At the DFT-r2SCAN level, the (111) facet of Ru$_5$YZr$_4$ (#123) shows a surface energy σ of 2.31 J m⁻².

According to DFT-r2SCAN, the (100) facet of β-NaFeO2-type GaLiSe$_2$ has a surface energy σ of 0.44 J m⁻².

According to r2SCAN+D4, the (20-1) facet of HfTa$_2$Te$_6$ (#12) has a surface energy σ of 0.14 J m⁻².

According to DFT-r2SCAN, the (201) surface of ScNb2Si2 (P4/mbm) has a surface energy σ of 2.24 J m⁻².

At the DFT-r2SCAN level, the (101) facet of Ag$_2$In$_2$S$_3$Te (#5) shows a surface energy σ of 0.41 J m⁻².

At the DFT-r2SCAN level, the (10-11) facet of MgYZn (#189) shows a surface energy σ of 1.24 J m⁻².

At the DFT-r2SCAN level, the (111) facet of CCo$_2$GeLa (#63) shows a surface energy σ of 1.56 J m⁻².

At the r2SCAN+rVV10 level, the (100) facet of RbS$_4$Sn (#14) shows a surface energy σ of 0.42 J m⁻².